Compound	Space group	System	Theory	Calculated band gap [eV]
cesium hexafluoroiodate(V)	R-3	+2% equibiaxial strain in (10-10), other strain components zero	PBEsol	4.1
HfZr2GeO8	Cmm2	-	HSE06	4.1